{"compound": "Ir3LuB2", "space_group": "P6/mmm", "method": "GGA-PBE", "ΔHf [eV per atom]": -0.65}
{"compound": "IrSn2AgS6", "space_group": "C2/m", "method": "r2SCAN+rVV10", "ΔHf [eV per atom]": -0.51}
{"compound": "VMn6LaO12", "space_group": "R-3", "method": "r2SCAN meta-GGA", "ΔHf [eV per atom]": -2.39}
{"compound": "PdSc2", "space_group": "P-62m", "method": "GGA-PBE", "ΔHf [eV per atom]": -0.59}